Simulation summary

Cu Σ13(320) CSL boundary / r2SCAN (VASP, on a learned potential's structure, coarse mesh) / grain boundary excess energy 0.827 J/m²
a Σ5(210) grain boundary in Mo / PET-MAD (a learned potential) / grain boundary excess energy 1.943 J/m² / GB excess volume 0.192 Å
a (11-22) grain boundary in Ru / r2SCAN / grain boundary excess energy 0.78 J/m² / GB excess volume 0.133 Å / specific GB resistivity γ 0.403 fΩ m²